Simulation summary

r2SCAN gives Sr3ScIn12 (P4/mmm) a reflectance (450 nm) of 72 %, a reflectance (550 nm) of 78 %, a reflectance (633 nm) of 79 % and a reflectance (650 nm) of 79 %.
r2SCAN+rVV10 predicts that MgInBi (Pnma) has a reflectance (450 nm) of 59 %, a reflectance (550 nm) of 62 %, a reflectance (633 nm) of 63 % and a reflectance (650 nm) of 63 %.